HISS+SOC run on Ga4AlP4Sb [Cm], (010) surface, 5.9 Å film finished: computed band gap = 1.2 eV